Formula, Space group, System, Method, Result
rhombohedral Al4NP3, "R3m, no. 160", -, GFN1-xTB (tight binding), shear modulus (Hill average) 34.45 GPa; Young's modulus (Hill average) 89.26 GPa; elastic constant C11 124.9 GPa; elastic constant C12 53.84 GPa; elastic constant C13 39.69 GPa; elastic constant C33 138.7 GPa
tetragonal ZnCu2P2, "I4/mmm, no. 139", at the lattice parameters of LiCu2P2, GGA-PBEsol, "density of states within about 0.2 eV of the Fermi level 0.301 states/eV per atom; Drude plasma energy (mean over directions) 6.079 eV; Drude plasma energy (in the basal plane) 6.634 eV; Drude plasma energy (along c) 4.777 eV; resistivity times mean free path, ρλ (mean over directions) 10.98 10⁻¹⁶ Ω m²; resistivity times mean free path, ρλ (in the basal plane) 9.301 10⁻¹⁶ Ω m²"